{"compound": "CaAu2Sn2", "space_group": "P21/m", "method": "BEEF-vdW", "remark": "doubtful", "density of states within about 0.2 eV of the Fermi level [states/eV per atom]": 0.362}
{"compound": "In3Se2S2", "space_group": "C2/m", "system": "-3% (001) biaxial strain", "method": "r2SCAN+D3(BJ)", "density of states within about 0.2 eV of the Fermi level [states/eV per atom]": 0.178, "energy relative to the unstrained cell [meV/atom]": 15.46, "mean in-plane stress, positive in tension [GPa]": -3.656}